Computed values

According to DFT-r2SCAN, orthorhombic Rb₂CuSb (Cmcm) has a ρ of 4.07 g/cm^3, a ΔE vs. competing phases of 17 meV/atom and an atomisation energy per atom of 2.37 eV/atom. At the r2SCAN+rVV10 level, PtTe16S7O56 (Pm) shows a ρ of 4.87 g/cm^3 and an atomisation energy per atom of 3.98 eV/atom.